Simulation summary

| crystal | space group | case | functional | remark | result |
|---|---|---|---|---|---|
| monoclinic SrBiBS<sub>4</sub> | C2/m, no. 12 | -2.4% biaxial strain in the (100) plane | rev-vdW-DF2 | - | computed direct band gap 1.759 eV |
| cubic MnPd<sub>2</sub>Ga | Fm-3m, no. 225 | - | optB86b-vdW | - | electronic DOS in a window of about ±0.2 eV centered on the Fermi energy 0.497 states/eV per atom; mean Fermi speed 6.177 10⁵ m/s; spin polarization near the Fermi level -21.27 %; maximum site-projected spin moment 3.721 μ_B |
| monoclinic PdTe<sub>2</sub>Se<sub>3</sub> | Pm, no. 6 | - | SCAN | doubtful: it includes the strain energy of another functional's geometry | formation energy referenced to the P2/m phases of PdTe<sub>5</sub> and PdSe<sub>5</sub> -47.97 meV atom⁻¹ |
| rhombohedral SrCaSbI | R3m, no. 160 | - | r²SCAN | - | volume 37.7 Å^3/atom |